Q: What does r2SCAN give for substitutional W on the Ru sublattice at an anti-phase boundary on (112) in RuAl [Pm3̄m] (with a shift of 1/2[11-1], after sliding sideways from the ideal structure)?
A: The Q_Bader(W), site nearest the fault plane is -0.27 e, the nearest-neighbor distance of W on the site nearest the fault plane is 2.459 angstrom, the Q_Bader(W), far from the fault is -0.32 e, the W nearest-neighbour distance far from the fault plane is 2.647 angstrom and the relaxation volume far from the fault is 5.1 Å^3.

Task: estimate the r²SCAN on r²SCAN+rVV10 geometries result for a surface W atom (bonded to 10 W, and to Cl and Al of the adsorbate; 0.1 Å above the adsorbate-free surface's top heavy atom; one of 2 alike) beside reacted AlCl3 (split into AlCl (on W) and 2 × Cl (on W)) on bare W(110) (coverage 0.88 per nm²) (remark: other products may be lower).
Answer: ground-state partial charge on W from Bader analysis -0.21 e, Bader charge of W with the core hole (hole charge included) -0.79 e and initial-state ΔBE(W 4f7/2) range across like atoms (max − min) 0.18 eV

Q: What does r2SCAN give for W migration by the vacancy mechanism in Ta4N3 [I4/mmm] (an ordered alloy, on Ta's site, paired with a vacancy of Ta)?
A: The QTAIM (Bader) net atomic charge of W at the saddle point is 1.01 e, the m_W at the TS is 0.0 Bohr magnetons, the relaxation volume ΔV_rel at the transition state is -4.0 Å^3, the minimum W-N distance at the transition state is 2.18 angstrom and the minimum W-Ta distance at the transition state is 2.79 angstrom.

Q: What does r²SCAN+rVV10 give for one W atom on free-standing monolayer 1H-WS2 with one W vacancy (where it lands)?
A: The electrons lost by W according to Bader charge analysis is 1.46 e, the local magnetic moment on the W atom from Hirshfeld partitioning is 0.00 Bohr magnetons, the total spin moment of the cell is 0 Bohr magnetons, the minimum W–S separation is 2.41 angstrom and the smallest W···W distance is 3.17 angstrom.

Task: estimate the r2SCAN result for a W atom (bonded to 13 W at 2.59 to 3.26 Å; 1.4 Å into the electrode from the electrode's outer plane that the polarization points towards) in a stack of orthorhombic Hf0.5Zr0.5O2 between W(001) electrodes (remark: one small model of the interface).
Answer: Bader partial charge q of tungsten (ground state) 0.01 e

Q: What does r2SCAN give for tungsten interstitial in amorphous WSi₂ (relaxed from the largest voids, mean over sites) (remark: a learned potential made the glass)?
A: The Bader charge of W at the transition state of the easiest hop is 0.20 e, the Bader volume of W at the saddle point of the lowest-barrier hop is 16.1 Å^3, the W magmom at the transition state of the easiest hop is 0.0 Bohr magnetons and the minimum W–neighbour separation at the saddle point of the most facile hop is 2.39 angstrom.

Q: What does r2SCAN give for W on In's site next to a vacancy of In in bixbyite In2O3 [Ia-3] (charge 0, on the In site with 6 O at 2.18 Å and the In site with 6 O at 2.13 to 2.23 Å, atom: W with 6 O at 1.81 to 2.15 Å, part of the defect)?
A: The ground-state q_Bader(W) is 2.99 e.

Q: What does r²SCAN+rVV10 give for free-standing h-BN monolayer with one B vacancy and one W adatom, at 2% biaxial tensile strain (where it lands)?
A: The electrons lost by W according to Bader charge analysis is 1.47 e, the local magnetic moment on the W atom from Hirshfeld partitioning is 2.50 Bohr magnetons, the total spin moment of the cell is 3 Bohr magnetons and the minimum W–N separation is 1.93 angstrom.

Task: estimate the r²SCAN on r²SCAN+rVV10 geometries result for a surface W atom (bonded to 5 O; 2.4 Å below the surface's top heavy atom; one of 4 alike) of clean monoclinic WO₃(001) surface.
Answer: ground-state partial charge on W from Bader analysis 3.06 e and Bader charge of W with the core hole (hole charge included) 2.89 e

Task: estimate the r2SCAN result for vacancy-mediated W diffusion in TaC [Fm3̄m] (on Ta's site, paired with a vacancy of Ta).
Answer: Bader charge on W in the most stable configuration 1.60 e, magnetic moment of W in the lowest-energy state 0.0 Bohr magnetons, ΔV_rel (ground state) -3.7 Å^3 and shortest W–C interatomic distance in the most stable configuration 2.17 angstrom

Q: What does r²SCAN on r²SCAN+rVV10 geometries give for a W atom (bonded to 6 F, and to O of the surface) of intact adsorbed WF6 on clean monoclinic HfO₂(1̄11) surface (coverage 0.76 per nm²) (remark: at best metastable, as a reacted form is lower; less sure, as electrons probably drifted into a level that the hole pulls down)?
A: The Bader charge of W with the core hole (hole charge included) is 3.16 e and the core-hole-induced increase in the adsorbate's Bader electron count (overestimates CT) is 0.51.

Task: estimate the r2SCAN result for C on S's site next to N on S's site in 2H-WS2 [P63/mmc] (2H polytype, at the measured lattice, charge -1, atom: W with 1 C at 2.03 Å, 1 N at 2.04 Å and 4 S at 2.38 to 2.39 Å, 2.0 Å from the defect).
Answer: ground-state q_Bader(W) 1.59 e and Bader charge difference Δq of W (defective minus pristine crystal) 0.21 e

Q: What does r2SCAN give for W substituted at the Ta position in non-crystalline Ru₃₇Ta₃₇N₂₆ (mean over sites) (remark: a learned potential made the glass)?
A: The electrons lost by W according to Bader charge analysis is 1.24 e, the W Bader volume is 14.3 Å^3, the μ(W) is 0.0 Bohr magnetons and the separation of the tungsten atom from its closest neighbor is 2.02 angstrom.

Q: What does r2SCAN give for tungsten interstitial in amorphous Ni₆₀Nb₄₀ (relaxed from the largest voids, mean over sites) (remark: a learned potential made the glass)?
A: The Bader charge of W at the transition state of the easiest hop is 0.10 e, the Bader volume of W at the saddle point of the lowest-barrier hop is 16.7 Å^3, the W magmom at the transition state of the easiest hop is 0.0 Bohr magnetons and the minimum W–neighbour separation at the saddle point of the most facile hop is 2.39 angstrom.

Q: What does r2SCAN give for tungsten interstitial in amorphous Ti₃₈B₂₅N₃₇ (relaxed from the largest voids, mean over sites) (remark: a learned potential made the glass)?
A: The Bader charge of W at the transition state of the easiest hop is 0.90 e, the Bader volume of W at the saddle point of the lowest-barrier hop is 16.1 Å^3, the W magmom at the transition state of the easiest hop is 0.0 Bohr magnetons and the minimum W–neighbour separation at the saddle point of the most facile hop is 2.00 angstrom.

Q: What does r²SCAN on r²SCAN+rVV10 geometries give for a W atom (in C5O5W; bonded to 5 C, and to 3 Co of the surface) of reacted W(CO)6 (split into C5O5W (on Co) and CO (on Co)) on bare Co(0001) (coverage 1.19 per nm²) (remark: other products may be lower)?
A: The ground-state partial charge on W from Bader analysis is 1.36 e, the Bader charge of W with the core hole (hole charge included) is 0.98 e and the core-hole-induced increase in the adsorbate's Bader electron count (overestimates CT) is 1.04.

Task: estimate the r2SCAN result for W on Ir's site at the intrinsic stacking fault on (111) in Ir [Fm-3m].
Answer: Q_Bader(W), site nearest the fault plane 1.36 e, nearest-neighbor distance of W on the site nearest the fault plane 2.696 angstrom, Q_Bader(W), far from the fault 1.36 e, W nearest-neighbour distance far from the fault plane 2.699 angstrom and relaxation volume far from the fault 1.3 Å^3

Task: estimate the r2SCAN result for the point defect W_V in VN [P6̄m2].
Answer: QTAIM atomic charge q(W) 1.68 e, W magnetic moment 0.0 Bohr magnetons, Ω_rel 3.6 Å^3, nearest W–N separation 2.08 angstrom and nearest W–V separation 2.67 angstrom

Task: estimate the r2SCAN result for a nearest-neighbor Vac_Se–Hᵢ pair in 2H-WSe₂ (2H polytype, at the measured lattice, charge +1, atom: W with 1 H at 2.05 Å and 5 Se at 2.51 to 2.53 Å, 2.0 Å from the defect).
Answer: ground-state q_Bader(W) 1.05 e and Bader charge difference Δq of W (defective minus pristine crystal) -0.03 e

Task: estimate the r2SCAN result for W substituted at the Ir position in non-crystalline Ir₄₅Ta₅₅ (mean over sites) (remark: a learned potential made the glass).
Answer: electrons lost by W according to Bader charge analysis 0.08 e, W Bader volume 16.5 Å^3, μ(W) 0.0 Bohr magnetons and separation of the tungsten atom from its closest neighbor 2.59 angstrom

Q: What does r2SCAN give for tungsten on the gold sublattice at the γus configuration for (111) slip by 1/6[112̄] in Au [Fm3̄m]?
A: The Q_Bader(W), site nearest the fault plane is 1.18 e, the nearest-neighbor distance of W on the site nearest the fault plane is 2.802 angstrom, the Q_Bader(W), far from the fault is 1.18 e, the W nearest-neighbour distance far from the fault plane is 2.863 angstrom and the relaxation volume far from the fault is -1.3 Å^3.

Task: estimate the r2SCAN result for W substituted at the Ta position in non-crystalline Ta₄₀W₃₅Si₂₅ (mean over sites) (remark: a learned potential made the glass).
Answer: electrons lost by W according to Bader charge analysis 0.00 e, W Bader volume 16.9 Å^3, μ(W) 0.0 Bohr magnetons and separation of the tungsten atom from its closest neighbor 2.49 angstrom

Q: What does r2SCAN give for vacancy-mediated W diffusion in NbC [Fm3̄m] (on Nb's site, paired with a vacancy of Nb)?
A: The QTAIM (Bader) net atomic charge of W at the saddle point is 1.59 e, the m_W at the TS is 0.0 Bohr magnetons, the relaxation volume ΔV_rel at the transition state is 3.4 Å^3 and the minimum W-C distance at the transition state is 2.07 angstrom.

Task: estimate the r2SCAN result for a W atom (bonded to 10 W at 2.64 to 3.25 Å and 1 Hf at 2.70 Å; in the electrode's outer plane) in a stack of amorphous HfO2 between W(110) electrodes (remark: one small model of the interface; the stack has a lower, rebuilt form).
Answer: Bader partial charge q of tungsten (ground state) -0.37 e

Task: estimate the r²SCAN on r²SCAN+rVV10 geometries result for a W atom (in F4H2NW; bonded to 4 F and N, and to O of the surface) of the adsorbed product of the step O-WF5* + NH3 → O-WF4(NH2)* + HF (earlier: WF6 binds at O-H and loses F as HF) on α-cristobalite SiO₂(101) surface with 4.9 single silanol groups per nm² (coverage 0.61 per nm²) (remark: the product may have lower forms; less sure, as electrons probably drifted into a level that the hole pulls down).
Answer: Bader charge of W with the core hole (hole charge included) 3.05 e and core-hole-induced increase in the adsorbate's Bader electron count (overestimates CT) 0.39

Q: What does r2SCAN give for W migration by the interstitial mechanism in V2N [P-31m]?
A: The QTAIM (Bader) net atomic charge of W at the saddle point is -0.37 e, the m_W at the TS is 0.0 Bohr magnetons, the relaxation volume ΔV_rel at the transition state is 18.9 Å^3, the minimum W-N distance at the transition state is 2.18 angstrom and the minimum W-V distance at the transition state is 2.33 angstrom.

Task: estimate the r2SCAN result for an extra W atom in amorphous Ti42Si8N50 (relaxed from the largest voids, mean over sites) (remark: a learned potential made the glass).
Answer: QTAIM charge of W at the equilibrium position 0.98 e, QTAIM atomic volume of W at the equilibrium position 16.2 Å^3, magnetic moment of W at rest 0.0 Bohr magnetons and shortest interatomic distance from W after relaxation 2.00 angstrom

Q: What does r²SCAN on r²SCAN+rVV10 geometries give for a W atom (in F5W; bonded to 5 F, and to 2 O of the surface) of the adsorbed product of the step O-H* + WF6 → O-WF5* + HF on amorphous InGaZnO4 with 6.9 OH per nm² (coverage 0.86 per nm²) (remark: one small patch, and a learned potential made the glass; the surface is metastable, as it has a lower form; the product may have lower forms)?
A: The ground-state partial charge on W from Bader analysis is 3.29 e.

Task: estimate the r2SCAN result for the point defect W_Si in MoSi₂ [I4/mmm].
Answer: QTAIM atomic charge q(W) 0.39 e, W magnetic moment 0.0 Bohr magnetons, Ω_rel 7.1 Å^3, nearest W–Mo separation 2.61 angstrom and nearest W–Si separation 2.63 angstrom

Q: What does r²SCAN+rVV10 give for one W atom on free-standing monolayer 1H-MoS2 with two S vacancies, one in each face and as close as they can be, at 2% biaxial tension (where it lands)?
A: The electrons lost by W according to Bader charge analysis is 0.36 e, the local magnetic moment on the W atom from Hirshfeld partitioning is 0.00 Bohr magnetons, the total spin moment of the cell is 0 Bohr magnetons, the minimum W–Mo separation is 2.40 angstrom and the minimum W–S separation is 2.61 angstrom.

Q: What does r2SCAN give for W migration by the interstitial mechanism in Ti2CN [I41/amd] (an ordered alloy)?
A: The QTAIM (Bader) net atomic charge of W at the saddle point is 1.20 e, the m_W at the TS is 0.0 Bohr magnetons, the relaxation volume ΔV_rel at the transition state is 28.2 Å^3, the minimum W-N distance at the transition state is 1.90 angstrom, the minimum W-C distance at the transition state is 2.17 angstrom and the minimum W-Ti distance at the transition state is 2.25 angstrom.

Q: What does r2SCAN give for tungsten interstitial in amorphous MoN (relaxed from the largest voids, mean over sites) (remark: a learned potential made the glass)?
A: The QTAIM charge of W at the equilibrium position is 1.67 e, the QTAIM atomic volume of W at the equilibrium position is 11.9 Å^3, the magnetic moment of W at rest is 0.0 Bohr magnetons and the shortest interatomic distance from W after relaxation is 2.02 angstrom.